1. MnPt4CoNi3 (space group Imm2): PBEsol density of states within about 0.2 eV of the Fermi level 1.065 states/eV per atom, spin polarisation near the Fermi level -34.64 %, largest spin moment on one atom 3.209 μB
2. La-Pd-In-Ga compound LaPdIn4Ga2 (space group P4/mmm, tetragonal): LAK density of states within about 0.2 eV of the Fermi level 0.256 states/eV per atom
3. V-Fe-Ni compound VFeNi2 (space group P4/mmm, tetragonal): rev-vdW-DF2 (remark: doubtful) density of states within about 0.2 eV of the Fermi level 0.814 states/eV per atom, mean Fermi velocity 1.833 10⁵ m/s, spin polarisation near the Fermi level -83.16 %, largest spin moment on one atom 1.372 μB
4. SrPtSi3 (space group I4mm): LDA density of states within about 0.2 eV of the Fermi level 0.298 states/eV per atom
5. Ta4RhSi (tantalum rhodium silicide) (space group I422, tetragonal): PBEsol density of states within about 0.2 eV of the Fermi level 0.827 states/eV per atom, shear modulus (Hill average) 91.17 GPa, Young's modulus (Hill average) 242.0 GPa, elastic constant C11 331.7 GPa, elastic constant C12 204.7 GPa, elastic constant C13 168.3 GPa
6. Pd-Fe-Co compound Pd2FeCo (space group Imm2, orthorhombic): r2SCAN (remark: doubtful: it relaxed to a cell whose proportions differ from the given one's by over 8%) density of states within about 0.2 eV of the Fermi level 0.662 states/eV per atom, mean Fermi velocity 3.222 10⁵ m/s, spin polarisation near the Fermi level -65.51 %, largest spin moment on one atom 3.320 μB, orbital moment of the most magnetic element 0.048 μB
7. Y2Sc2BiSe3 (yttrium scandium bismuth selenide) (space group Cmmm, orthorhombic), on the lattice of Y2Sc2BiTe3: HSE06 density of states within about 0.2 eV of the Fermi level 0.468 states/eV per atom
8. Lu-Cu-In compound Lu4CuIn3 (space group P4/mmm, tetragonal), +0.8% biaxial strain in the (001) plane: SG4 (remark: doubtful) density of states within about 0.2 eV of the Fermi level 0.682 states/eV per atom
9. Ba2PtNiO6 (barium platinum nickel oxide) (space group Fm-3m, cubic): r2SCAN-L density of states within about 0.2 eV of the Fermi level 0.503 states/eV per atom, spin polarisation near the Fermi level -88.01 %, largest spin moment on one atom 1.671 μB
10. GeSe3Ti (space group R-3, rhombohedral), at 4.5 GPa: LDA density of states within about 0.2 eV of the Fermi level 0.531 states/eV per atom, largest spin moment on one atom 0.000 μB
11. CSbV6 (space group R-3, rhombohedral): HSE06 density of states within about 0.2 eV of the Fermi level 0.572 states/eV per atom
12. Nb6GeSb (space group Pm-3): PBEsol (remark: doubtful: the average over energy may be far from the value at the Fermi level itself, and can even change the other way) density of states within about 0.2 eV of the Fermi level 1.165 states/eV per atom
13. Au4GeSb3 (space group Pm-3m, cubic): LDA density of states within about 0.2 eV of the Fermi level 0.450 states/eV per atom
14. ScPd3B (scandium palladium boride) (space group Pm-3m, cubic): LDA (VWN) density of states within about 0.2 eV of the Fermi level 0.756 states/eV per atom
15. YSc2S3 (yttrium scandium sulfide) (space group P-3m1, trigonal), -3% uniaxial strain along [11-20], other dimensions held: r2SCAN density of states within about 0.2 eV of the Fermi level 0.454 states/eV per atom, energy relative to the unstrained cell 10.03 meV/atom, uniaxial stress, positive in tension -5.699 GPa
16. Mn2STe (space group Pmc21): PBEsol+SOC density of states within about 0.2 eV of the Fermi level 0.598 states/eV per atom, largest spin moment on one atom 4.271 μB, largest orbital moment on one atom, in size 0.023 μB
17. Ti-In compound Ti5In3 (space group Cmmm, orthorhombic): optB88-vdW density of states within about 0.2 eV of the Fermi level 1.194 states/eV per atom
18. Rh-Mg compound Rh2Mg3 (space group P-3m1, trigonal): optPBE-vdW density of states within about 0.2 eV of the Fermi level 0.370 states/eV per atom
19. MoNb2Se4Te2 (space group P3m1, trigonal), -1.5% uniaxial strain along [1-100]: OFR2 density of states within about 0.2 eV of the Fermi level 0.785 states/eV per atom
20. SSe3SnW (space group Pm, monoclinic): MS-B86bl density of states within about 0.2 eV of the Fermi level 0.245 states/eV per atom
21. SSe5Ti2V (space group P3m1, trigonal): r2SCAN+D3(BJ) density of states within about 0.2 eV of the Fermi level 0.343 states/eV per atom, spin polarisation near the Fermi level 52.78 %, largest spin moment on one atom 1.368 μB
22. Co3Ni (space group P63/mmc), -2.4% uniaxial strain along [1-100], other dimensions held: PBEsol density of states within about 0.2 eV of the Fermi level 0.662 states/eV per atom, spin polarisation near the Fermi level -53.69 %, largest spin moment on one atom 1.605 μB, energy relative to the unstrained cell 8.374 meV/atom, uniaxial stress, positive in tension -11.14 GPa
23. Ga-Pb-Bi compound GaPbBi2 (space group Fm-3m, cubic), on the lattice of GaSnBi2: HSE12s+SOC (remark: doubtful) density of states within about 0.2 eV of the Fermi level 0.474 states/eV per atom, mean Fermi velocity 9.607 10⁵ m/s
24. As2Cu2Ge (space group I-42d, tetragonal), on the lattice of Cu2GeP2: HSE06 density of states within about 0.2 eV of the Fermi level 0.034 states/eV per atom
25. Pd5GaP (palladium gallium phosphide) (space group P4/mmm, tetragonal): r2SCAN+rVV10 density of states within about 0.2 eV of the Fermi level 0.125 states/eV per atom
26. Ti3PbO (titanium lead oxide) (space group Pm-3m, cubic): TM density of states within about 0.2 eV of the Fermi level 1.009 states/eV per atom, spin polarisation near the Fermi level -15.85 %, largest spin moment on one atom 0.622 μB
27. γ-CuTi, +2.25% shear strain between [001] and [100]: r2SCAN+D3(BJ)-ATM density of states within about 0.2 eV of the Fermi level 0.573 states/eV per atom, mean Fermi velocity 3.900 10⁵ m/s, energy relative to the unstrained cell 1.987 meV/atom, shear stress 2.050 GPa
28. alpha-Ta2C (space group P-3m1), -4.5% biaxial strain in the (10-10) plane, other dimensions held: SCAN density of states within about 0.2 eV of the Fermi level 0.222 states/eV per atom
29. ordered Ga0.4In0.6N (space group I4/mmm, tetragonal): WC density of states within about 0.2 eV of the Fermi level 0.086 states/eV per atom
30. BiSe3Te (space group P2_1/m, monoclinic), at 2 GPa: LAK density of states within about 0.2 eV of the Fermi level 0.290 states/eV per atom
31. InPo2Sc (space group P-3m1, trigonal): PBEsol density of states within about 0.2 eV of the Fermi level 0.191 states/eV per atom, mean Fermi velocity 5.115 10⁵ m/s, shear modulus (Hill average) 18.09 GPa, Young's modulus (Hill average) 46.46 GPa, elastic constant C11 52.44 GPa, elastic constant C12 22.51 GPa
32. MnCoB2 (manganese cobalt boride) (space group Pmc2_1, orthorhombic), at 8 GPa: r2SCAN density of states within about 0.2 eV of the Fermi level 0.382 states/eV per atom, spin polarisation near the Fermi level -53.42 %, largest spin moment on one atom 2.148 μB, orbital moment of the most magnetic element 0.013 μB